LAK on r²SCAN geometries gives Zn-doped InSb (F-43m, 2.3×10²⁰ cm⁻³, 1.56% of In sites substituted) (periodic doping, neutral charge state, lattice vectors held at pristine r2SCAN+rVV10 values, SOC off) (remark: not checked against measurements) a hole Fermi energy E<sub>v</sub> − E<sub>F</sub> of the undoped host at equal hole density in the rigid-band approximation of 0.126 eV and a g(E<sub>F</sub>) of the undoped host in the rigid-band model at equal hole concentration of 2.8e+21 per eV per cm³.